First-principles data

At the r2SCAN ΔSCF on r2SCAN+rVV10 geometries level, a surface O atom (bonded to 2 Hf, and to Mg of the adsorbate; 0.7 Å below the adsorbate-free surface's top heavy atom; one of 2 alike) beside the adsorbed product of the step O-H* + MgCp2 → O-Mg(C5H5)* + CpH on hydroxyl-covered monoclinic HfO2(001) with a bridging OH density of 7.6 × 10¹⁴ cm⁻² (surface coverage 0.95 nm⁻²) (remark: its lab check passed, but had no case like this; the product may have lower forms) shows a BE(O 1s) relative to E_vac of the surface prior to adsorption (single-line experimental calibration) of 534.80 eV, an EB(O 1s) − EB(substrate O 1s) of -0.50 eV, an initial-state O 1s chemical shift referenced to the substrate signal of -0.68 eV and a relaxation contribution to the O 1s chemical shift with respect to the substrate peak of 0.18 eV.
According to r2SCAN ΔSCF on r2SCAN+rVV10 geometries, an O atom (in a molecule with no bond to the surface; bonded to H and P; donating an H bond to O; one of 2 alike) of intact adsorbed BuPO3H2 on SiO2(101) (α-cristobalite, OSiMe3: 2.4 nm⁻², OH: 2.4 nm⁻²) (surface coverage 0.61 nm⁻²) (remark: its lab check passed, but had no case like this; one of several forms of this termination) has a BE(O 1s) relative to E_vac of the surface prior to adsorption (single-line experimental calibration) of 537.79 eV, an EB(O 1s) − EB(substrate O 1s) of 0.52 eV, an initial-state O 1s chemical shift referenced to the substrate signal of 0.31 eV and a relaxation contribution to the O 1s chemical shift with respect to the substrate peak of 0.21 eV.